1. InAl3N2P2 (space group Pm), Si substituting for In, 1 in 4: TASK computed widest gap near the Fermi level 1.274 eV, computed gap between filled and empty levels 0.000 eV
2. CaPd2GaGe (space group P4/nmm), (100) surface plane, thickness t = 4.2 Å: vdW-DF-cx density of states within about 0.2 eV of the Fermi level 0.553 states/eV per atom